DFT results

Calculations on LiCuO in I4/mmm with DFT-r2SCAN yield a total magnetic moment per atom of 0.0 μB per atom.

With DFT-r2SCAN, we obtain for W3Ir in P63/mmc a total magnetic moment per atom of 0.0 μB per atom.